DFT results

| Crystal | Symmetry | Functional | Shear modulus G [GPa] | Modulus of elasticity in tension [GPa] |
|---|---|---|---|---|
| Ni7MnO16 | P-3m1, #164 | r2SCAN+U+rVV10 | 53 | 131 |
| BaGa2SiSe6 | P1, #1 | r2SCAN meta-GGA | 16 | 40 |
| Ba6AgIn3 | P21/m, #11 | r2SCAN+rVV10 | 10 | 25 |
| delafossite NdCuO2 | - | r2SCAN meta-GGA | 29 | 80 |
| Li2Ag4In3 | C2/m, #12 | r2SCAN meta-GGA | 14 | 40 |
| AgSi15C16 | Cm | r2SCAN meta-GGA | 173 | 410 |
| Sc2Os5B4 | Pbam, #55 | r2SCAN meta-GGA | 161 | 408 |
| Cu2ScTe3 | C2/m, #12 | r2SCAN+rVV10 | 21 | 53 |
| Sm3GaC | Pm-3m, #221 | r2SCAN meta-GGA | 56 | 133 |
| Heusler ScPd2In | Fm-3m, #225 | r2SCAN meta-GGA | 44 | 120 |
| NaCaFeReO6 | P21, #4 | r2SCAN meta-GGA | 79 | 201 |
| HfZn | Pm-3m, #221 | r2SCAN meta-GGA | 55 | 143 |
| MgRhGe | P4/nmm, #129 | r2SCAN meta-GGA | 45 | 120 |
| InAlO3 | P63/mmc, #194 | r2SCAN meta-GGA | 99 | 256 |
| AlS | Pnnm | r2SCAN meta-GGA | 20 | 52 |
| CeZr6O14 | Pmm2, #25 | r2SCAN+rVV10 | 75 | 198 |
| Pb2CdRuO6 | C2/m, #12 | r2SCAN meta-GGA | 31 | 86 |
| Mn3Co4Ge | Im-3m | r2SCAN meta-GGA | 117 | 297 |
| LaHf4N6 | C2/m, #12 | r2SCAN meta-GGA | 82 | 215 |
| TaCu3 | Pmmn, #59 | r2SCAN meta-GGA | 66 | 177 |
| Sr2Ag3In | Cm, #8 | r2SCAN+rVV10 | 16 | 42 |
| Ba2AuBi | Fm-3m, #225 | r2SCAN+rVV10 | 17 | 45 |
| La2Ag2Sn3 | Cmcm, #63 | r2SCAN+rVV10 | 41 | 104 |
| Cd2Ta2O7 | C2/m, #12 | r2SCAN meta-GGA | 28 | 77 |